1. initially bare RuAl(110), after adsorbing 12.0 I per nm², 1.00 nm² cell: r²SCAN+rVV10 (remark: a rebuilt layer, which a real surface needn't reach; from a provisional projection; r2SCAN+rVV10's magnetism here may be an artefact) bond-averaged I-Ru ICOHP for added I atoms with Ru coordination number 2 -1.84 eV, ICOBI bond index of the I–Ru bonds, averaged over added I with Ru coordination number 2 0.38